DFT results

Calculations on a full inhibitor layer of FC6H4NH2 (bound by FC6H4NH2 + OH* → C6H5NF* + H2O) on amorphous SiO₂ film surface with an areal OH density of 4.1/nm² (1.45 nm² slab cell, inhibitor loading 3.4 molecules/nm²) with r²SCAN+rVV10 (remark: one patch of a glass that a learned potential made; the full layer is unfavourable at 200 °C and 100 Pa; the slab has a lower form; this layer may not form) yield a mean d_N-Si at the adsorbate-surface interface of 1.70 angstrom, an average Bader partial charge of the largest surface-bound fragment of a molecule of -0.79 e and an inhibitor-induced change in the dipole moment of the cell, relative to the uninhibited surface, positive if its positive end points away from the surface of -0.28 e Å.